DFT results

Crystal; Space group; System; Method; Substitution energy E_sub [eV]
CaCu2Zn2; I4/mmm; Ag substituting for Zn, 1 in 10; r2SCAN meta-GGA; 0.33